Calculated properties

Within r²SCAN, an In atom (bonded to 4 O; to 5 O without the defect; 3.52 Å from the defect) at an O vacancy (charge +2; the missing O was bonded to 2 In and 1 Ga; nearest metals Ga at 2.4 Å, In at 2.6 Å, Ga at 3.2 Å, In at 3.3 Å and Zn at 3.4 Å) in amorphous In-Ga-Zn oxide (In:Ga:Zn = 3:1:2) (remark: such values missed their lab check, which had only other elements; a learned potential made the glass) is found to have a nuclear quadrupole interaction constant C_Q(¹¹⁵In) of -291 MHz and an asymmetry η_Q of the quadrupole coupling tensor of 0.89.

Within HSE06 on r2SCAN geometries (VASP), Na in an interstitial site at the coherent twin boundary with (111) twin plane in Si [Fd-3m, No. 227] (net charge +1, measured from its minimum-energy position in the bulk) (remark: not checked against measurements) is found to have a relative energy of the site adjacent to 6 silicon atoms at a distance of 0.0 Å from the middle of the fault of -0.702 eV.

Within B3LYP-D4/C-PCM, the second reaction intermediate of Si-Ge bond breaking in the wet etching of SiGe by aqueous HF₂⁻ (cluster model SiH₂(OH)-Ge(GeH₃)₃) (3 further explicit waters, etchant at 1 mol/L, associative path; at this point: with the bond broken and a new group on the center) is found to have an internuclear distance of the scissile Si–Ge bond to the leaving group of 4.744 Å, a new-bond length d(Si–F) of 1.631 Å and a bond angle between the newly attached and departing groups of 142 °.

Within r2SCAN+rVV10, SiMe3F adsorbed on hydroxylated anatase TiO2(001), with 4.7 terminal OH per nm² (coverage 0.78 per nm², intact) (remark: not checked against measurements; the real surface's reconstruction is left out) is found to have an adsorbate binding energy E_b (more negative = stronger binding) of -0.60 eV.

Within harmonic transition-state theory on r2SCAN+rVV10//rev-vdW-DF2, the reaction cyclo[C(CH2CH3)(O)CHCHCHCH]* → (EtCp)* + O* on Ni(111) (remark: the same calculation in rev-vdW-DF2 missed its lab check on barriers) is found to have a log₁₀ of the forward rate constant k_f (s⁻¹) at 200 °C of 9.3, a log₁₀ of the forward rate constant k_f (s⁻¹) at 300 °C of 10.0, a log₁₀ of the forward rate constant k_f (s⁻¹) at 400 °C of 10.5 and a log10 of the reverse rate constant in s⁻¹ at 300 °C, per site at unit coverages of 0.9.

C at the coincidence interface of Ir(111) with N-terminated WC-type TaN(0001) (one solute atom per 1.02 nm², matched at 16:13 surface cells, rotated by 13.9°, TaN strained by 2.7% and 2.7%) was studied in RPBE (remark: the same calculation in r2SCAN missed its lab check; an idealized interface, with no sites tried inside the TaN; the fracture surfaces are metastable), where its change in ideal work of separation per segregant atom, Rice-Wang thermodynamic model, segregant on the Ir fracture surface (negative if embrittling) equals -1.00 eV.

Within transition-state theory on r2SCAN+rVV10, the reaction [CHO2]* + Hf(NMe2)4 → NMe2* + [CHO2]Hf(NMe2)3* (Hf(NMe2)4 = tetrakis(dimethylamido)hafnium) at a full inhibitor layer of HCOOH (bound by HCOOH → CHO2* + ½ H2; 7.6 per nm²) on bare (0001) face of ruthenium (10 Pa gas pressure, 1.57 nm² cell) (remark: not checked against measurements; an inhibitor lifts off the surface, over an unknown barrier; includes a rearrangement of the surface; with estimated vibrations) is found to have a log10 of net reaction events per site per second at 150 °C, disregarding competing reactions of -21.7, a log10 of net reaction events per site per second at 250 °C, disregarding competing reactions of -18.9 and a log10 of net reaction events per site per second at 350 °C, disregarding competing reactions of -16.9.

Al(acac)I adsorbed on Al/Ni-terminated NiAl(110) (acac: acetylacetonate) was studied in rev-vdW-DF2 (remark: this method missed its lab check; some starts fell apart, so it may be short-lived), where its formation energy w.r.t. Al(s) + CH₄(g) + H₂O(g) + HI(g) + H₂(g) equals 1.02 eV.

Within r2SCAN + Landauer transport, the fcc Ir(001)/Ir(001) interface with 6.8 × 10¹⁴ F atoms/cm² between the two sides (layers listed bottom to top, close-packed directions aligned) (remark: this method missed its lab check on sharp joins of pure metals; an idealized interface; a lower structure may exist) is found to have a specific resistance (resistance × area) of 0.597 fΩ m², a mean electron reflection probability of 54.7 % and a Landauer conductance divided by cross-sectional area of 0.9151 ×10¹⁵ S/m².

An O atom (bonded to 3 In and 1 Zn; 3.52 Å from the defect) at interstitial H (charge +1; as a hydroxyl; nearest metals Zn at 2.2 Å, Ga at 2.4 Å, Zn at 2.6 Å, Zn at 2.7 Å and In at 2.7 Å) in melt-quenched amorphous InGaZnO₄ (quench rate 270 K/ps) was studied in LAK on r2SCAN geometries (remark: such values missed their lab check; a learned potential made the glass), where its ¹⁷O NMR quadrupolar coupling parameter C_Q equals -1.74 MHz.

Si at the Σ3 (111)[1-10] symmetric tilt grain boundary in bcc Mo (one solute atom per 0.69 nm²) was studied in r²SCAN (remark: this method missed its lab check), where its lowest segregation energy, referenced to a substitutional site in bulk Mo (negative values favour segregation) equals -0.96 eV.

Within r²SCAN, a Siᵢ center in 4H-SiC [P6₃mc, No. 186] (μ_tot(q = -1) = 1 μB, μ_tot(q = -2) = 0 μB) (remark: one charge is never the lowest (negative U)) is found to have a generalized coordinate change ΔQ, charge states -1/-2 of 1.33 amu^½ Å and a maximum atomic displacement between charge states -1 and -2 of 0.17 Å.

the gas-phase reaction SiHCl3 + NH3 → SiHCl2(NH2) + HCl was studied in transition-state theory on PBE0-D3(BJ) (remark: not checked against measurements; the barrier from the reactants' complex may be much higher), where its log10 of the effective first-order rate constant in s⁻¹ for 100 Pa of coreactant at 200 °C equals -2.4, its log10 of the effective first-order rate constant in s⁻¹ for 100 Pa of coreactant at 300 °C equals -1.5 and its log10 of the effective first-order rate constant in s⁻¹ for 100 Pa of coreactant at 400 °C equals -0.9.

Within ωB97M-V//ωB97X-D3(BJ), gaseous Mo(NtBu)Me2 (name: (tert-butylimido)dimethylmolybdenum) (remark: not checked against measurements; a ground state's spin is unsure) is found to have an EA (adiabatic) of 0.81 eV and a negative-ion vertical detachment energy of 0.78 eV.

The band of the scissor of NH2 bonded to Hf and Si (3 modes per cell) at the reacting site before the step N-HfCl3* + NH3 → N-HfCl2(NH2)* + HCl (earlier: HfCl4 binds at N-H and loses Cl as HCl) on β-Si₃N₄(0001) (NH₂: 6.0 nm⁻², NH: 6.0 nm⁻²) (cell covering 1.5 square nanometres) was studied in PBEsol (remark: not checked against measurements; rough, from few k-points), where its IR intensity per cell summed over both in-plane directions equals 19 km/mol.

Within HSE06 ΔSCF on r2SCAN+rVV10 geometries, a Hf atom (in Cl3Hf; bonded to 3 Cl, and to 2 Ge of the surface) of the adsorbed product of the step HfCl4 → HfCl3* + Cl* on clean (100) surface of germanium with p(2×2) ordering of buckled dimers (θ = 0.78 nm⁻²) (remark: its lab check passed, but had no case like this; its calibration, in a metal, may not carry over; the product may have lower forms; less sure, as electrons probably drifted into a level that the hole pulls down; less sure for a transition metal in a compound) is found to have a binding energy E_b of the hafnium 4f7/2 level with respect to the vacuum level of the surface without adsorbates (calibrated to one measured line) of 21.38 eV.